formula	symmetry	method	result
YCoSi2	Cmcm, #63	r²SCAN	G 65.0 GPa; Young's modulus 168 GPa; Poisson's ratio σ 0.29; calculated density 5.26 g/cm³; bulk modulus −V(∂P/∂V) 132 GPa; universal anisotropy 0.18
TlAgVI6	C2, #5	r2SCAN+U+rVV10	occupied V 3d band centre relative to the VBM -1.94 eV; per-atom electron population of the occupied I(5p) states 5.3; occupied I 5p band centre relative to the VBM -2.06 eV
Tb3Ni6Ga2	Im-3m, #229	r²SCAN	ε_2^inter(3 eV) 11; ε_2^inter(5 eV) 7.2
In2Nb6VCl18	R-3, #148	r2SCAN+U	G 15.3 GPa; Young's modulus 39.5 GPa; Poisson's ratio σ 0.29; calculated density 3.97 g/cm³; bulk modulus −V(∂P/∂V) 31.4 GPa; universal anisotropy 1.4
Gd2Ir3Al9	Cmcm, #63	r²SCAN	G 90.3 GPa; Young's modulus 223 GPa; Poisson's ratio σ 0.23; calculated density 8.07 g/cm³; bulk modulus −V(∂P/∂V) 138 GPa; universal anisotropy 0.06
C10H9CdNO8	P-1, #2	r2SCAN+rVV10	valence band effective density of states N_v at 300 K 2.1e+21 per cm³; ΔE(VB1–VB2) 0.00 eV
C18H20B2F6MnN12Sb	P-1, #2	r2SCAN+rVV10	electron effective mass m* 7.10 m_0
ZrTa2Ru2	Cmcm, #63	r²SCAN	450 nm reflectance 57 %; 550 nm reflectance 56 %; 633 nm reflectance 55 %; 650 nm reflectance 54 %